First-principles data

Crystal	Space group	System	Functional	Remark	Result
TaCoSe5	Cmcm	on the lattice of TaCoTe5	optB88-vdW	-	electron spin polarization in an energy window around EF -52.60 %; largest local spin magnetic moment μ_spin 1.255 Bohr magnetons
VTlF8	Amm2, no. 38	-	DFT-PBEsol	doubtful	harmonic average of the effective mass of holes over crystal directions 0.882 m0